Calculated properties

We ran DFT-PBEsol on I on the Te site in pyrite-type magnesium ditelluride (site fraction 1/16) (remark: doubtful: it includes the strain energy of another functional's geometry) and found that its energy of substitution is -0.05 eV. When Sb substituting for Se (site 5 of 5) in TiSn2SSe5 [P3m1] (1 in 20) is calculated with r2SCAN+rVV10 (remark: doubtful: it includes the strain energy of another functional's geometry), the energy of substitution is 1.94 eV. When Cl on the S site in trigonal Al4Se3S [P3m1] (site fraction 1/4) is calculated with SevenNet-l3i5+D3(BJ) (machine-learned potential), the energy of substitution is 0.14 eV. We ran DFT (LDA) on a substitutional Sb impurity (site 2 of 2) in R8 silicon (site fraction 1/32) (remark: doubtful: it includes the strain energy of another functional's geometry) and found that its energy of substitution is 0.88 eV. When Ga on the Ge site in orthorhombic magnesium germanium phosphide [Pna2_1] (site fraction 1/8) is calculated with PW91 (remark: doubtful: it includes the strain energy of another functional's geometry), the energy of substitution is 0.28 eV. When Si on the Ga site in tetragonal GaIn3P2As2 [P-4m2] (site fraction 1/4) is calculated with DFT-PBE, the energy of substitution is 1.14 eV. We ran DFT (LDA) on I on the Te site (next to 3 Ta) in trigonal MoTaSe2Te2 [P3m1] (site fraction 1/8) (remark: doubtful: it includes the strain energy of another functional's geometry) and found that its energy of substitution is -0.97 eV. When P on the S site (next to 3 Cd and 1 Hg) in rhombohedral HgCdS2 [R3m] (site fraction 1/14) is calculated with MACE-MPA-0 (machine-learned potential), the energy of substitution is 1.27 eV. We ran DFT-PBEsol on Nb substituting for Ti (site 2 of 3) in HfTi3C3N [R3m] (1 in 12) and found that its energy of substitution is 0.38 eV. We ran DFT (LDA) on As on the Te site (next to 3 W) in hexagonal TiWTe4 [P-6m2] (site fraction 1/16) (remark: doubtful: it includes the strain energy of another functional's geometry) and found that its energy of substitution is 0.66 eV. When Bi on the Si site (site 4 of 4) in monoclinic SnSi4Ge5 [Cm] (site fraction 1/12) is calculated with DFT-PBEsol, the energy of substitution is 1.09 eV. We ran vdW-DF-cx on Bi on the vanadium site in monoclinic VHfTe4 [P2/m] (site fraction 1/4) (remark: doubtful: it includes the strain energy of another functional's geometry) and found that its energy of substitution is 1.20 eV. When Hf on the Mo site in tetragonal Al5CuMoW [P4/mmm] (site fraction 1/4) is calculated with DFT-PBE, the energy of substitution is 0.32 eV. We ran DFT (r2SCAN) on Fe on the Co site in stannite-type copper cobalt tin sulfide (site fraction 1/4) and found that its energy of substitution is -0.04 eV. We ran DFT-PBEsol on Ru on the Ti site in triclinic Ti2ZrHf3N6 [P-1] (site fraction 1/4) and found that its energy of substitution is 4.84 eV. When Fe on the vanadium site in trigonal VHfS4 [P-3m1] (site fraction 1/4) is calculated with MACE-MPA-0 (machine-learned potential) (remark: doubtful: it includes the strain energy of another functional's geometry), the energy of substitution is 1.84 eV. When Ba on the Sr site in tetragonal Al4Sr [I4/mmm] (site fraction 1/5) is calculated with DFT-PBE (remark: doubtful: it includes the strain energy of another functional's geometry), the energy of substitution is -0.13 eV. We ran MACE-MPA-0 (machine-learned potential) on Ag substituting for Au (site 1 of 2) in AuSn2In2 [C2] (1 in 6) and found that its energy of substitution is 0.55 eV. We ran PW91 on P on the Te site in antifluorite rubidium telluride (site fraction 1/8) (remark: doubtful: it includes the strain energy of another functional's geometry) and found that its energy of substitution is 3.12 eV. We ran AM05 on Ge on the Al site in cubic In3AlP4 [P-43m] (site fraction 1/4) (remark: doubtful: it includes the strain energy of another functional's geometry) and found that its energy of substitution is 1.82 eV. When Pb on the Ti site (next to 4 C and 2 N) in monoclinic Ti5C2N3 [C2/m] (site fraction 1/15) is calculated with DFT-PBE, the energy of substitution is 9.27 eV. We ran DFT-PBEsol on Sn on the Al site in rhombohedral Al2Li3 [R-3m] (+1% equibiaxial strain in (0001) ∥ cubic {111}, replacing 1 in every 14) and found that its energy of substitution is -0.61 eV. When Au on the Pd site (11-fold site) in trigonal Pd6GeSi2 [P31m] (site fraction 1/18) is calculated with PET-OMat-S (machine-learned potential), the energy of substitution is 0.84 eV. We ran MS2 on O on the N site (site 2 of 4) in monoclinic Si2GeN4 [P2_1/m] (site fraction 1/16) (remark: doubtful: it includes the strain energy of another functional's geometry) and found that its energy of substitution is 0.81 eV.